Simulation summary

m-ZrO2, lanthanum-chlorine pair (La_Zr–Cl_O), charge state +1, total spin 1/2, O site with CN = 3 (avg. O–Zr 2.09 Å), point group ≈ C1 by HSE (remark: this charge is never the stable one) -> total spin population on the Cl atoms 0.15 electrons, total spin population on the La atoms 0.00 electrons, total spin population on the O atoms 0.86 electrons, total spin population on the Zr atoms -0.01 electrons